transition-state theory on r²SCAN+rVV10 gives the reaction O-H* + Hf(NMe2)4 → O-Hf(NMe2)3* + HNMe2 (Hf(NMe2)4 = tetrakis(dimethylamido)hafnium) at a full inhibitor layer of trimethoxy(propyl)silane (bound by Si(nPr)(OMe)3 + H* → SiC5H13O2* + CH4O; 2.8 per nm²) on amorphous SiO2 with 4.1 OH per nm² (1.45 nm² cell, gas at 10 Pa) (remark: not checked against measurements; from a constrained structure, not a true saddle; one patch of a glass that a learned potential made; the slab has a lower form; with estimated vibrations) an Arrhenius activation energy referenced to the adsorbed state at 250 °C of 2.22 eV, a log10(ν / s⁻¹) of the reaction out of the adsorbed state at 250 °C of 9.9, a log10(k/s⁻¹) from the adsorbed state at 250 °C of -11.4 and a log10 of the probability of reaction per gas-surface collision at 250 °C of -25.1.